Simulation summary

MoTaCN (space group P31m, No. 157) by r2SCAN (remark: doubtful) -> resistivity from phonons at 300 K (in the basal plane) 44.29 μΩ cm, resistivity from phonons at 300 K (along c) 65.38 μΩ cm, electron-phonon coupling constant λ 0.224, electrons' mean free path at 300 K 9.092 nm
K4H3F (space group I4/mmm, No. 139) by r2SCAN -> calculated smallest direct gap 4.142 eV